| Compound | Space group | Method | Remark | Formation energy referenced to the Fm-3m phases of NaF and NaBr [meV/atom] |
|---|---|---|---|---|
| Na4Br3F | Pm-3m | PBEsol+D3(BJ) | doubtful: the cell and its end members may not have kept one structure | 135.3 |